With hybrid DFT (HSE06), we obtain for Ti2Rh (space group I4/mmm) (-1.5% uniaxial strain along [001]) a DOS within ~0.2 eV of E_F of 0.312 states/eV per atom, a Fermi velocity averaged over the Fermi surface of 5.605 10⁵ m/s, an energy relative to the unstrained structure of 2.377 meV/atom and a uniaxial tensile stress (negative in compression) of -3.323 GPa.
With DFT (LDA), we obtain for K₂FeSe₂ (potassium iron selenide) (space group Ibam) a net magnetization of 0.8 μ_B/atom.
With PET-OMat-S (machine-learned potential), we obtain for W₂TiVO₈ (tungsten titanium vanadium oxide) (space group Cmmm) (remark: not the ground state; doubtful: it relaxed to a cell whose proportions differ from the given one's by over 8%) a modulus of rigidity (Hill average) of 91.26 GPa, a modulus of elasticity (Hill average) of 237.0 GPa, a Poisson's ratio from the Hill-averaged bulk and shear moduli of 0.299, a longitudinal sound velocity v_l (polycrystalline) of 6.666 km s⁻¹, a transverse elastic wave velocity in the polycrystal of 3.572 km s⁻¹ and a Debye temperature (elastic) of 526.2 K.
Calculations on C2H4N2NiO4 (space group P21/c) with PBEsol+SOC (remark: not the ground state) yield a maximum local spin moment of 1.554 μB and a largest magnitude of the atomic orbital moment μ_L of 0.156 μB.
Calculations on Zr₂Fe₂GeSb (space group I-42d) (ferromagnetic) with DFT (r2SCAN) yield a ΔH_f of -0.4 eV/atom.
Calculations on intermetallic Cd₆Ni₂Pt (space group P-3m1) with DFT (PBEsol) yield a mean atomic volume of 17 Å3/atom.
Calculations on Mg₂LaBiO₆ (magnesium lanthanum bismuth oxide) (space group R3) with MS0 yield a theoretical E_g of 1.8 eV.
Calculations on L10-ordered MnGa (uniaxial strain ∥ [110]: +3%) with DFT (PBEsol) (remark: not the ground state) yield a mean atomic volume of 13 Å3/atom.
Calculations on CsTiI₃ (cesium titanium iodide) (space group P6₃/mmc) with DFT (r2SCAN) yield a net magnetization of 0.4 μ_B/atom.
With DFT (r2SCAN), we obtain for Pt16BiSb (space group C2/m) a ΔH_f of 0.0 eV/atom.
Calculations on Pd4AuCuSn2 (space group Pmmm) (-4.5% biaxial strain in the (001) plane, other dimensions held) with PET-OMat-S (machine-learned potential) yield an energy relative to the unstrained structure of 71.87 meV/atom and an average in-plane stress (σ_xx + σ_yy)/2 (tensile > 0) of -17.66 GPa.
With DFT (PBEsol), we obtain for niobium nitride (space group Fm-3m) (at 1.5 gigapascals) (remark: doubtful) a DOS within ~0.2 eV of E_F of 0.431 states/eV per atom.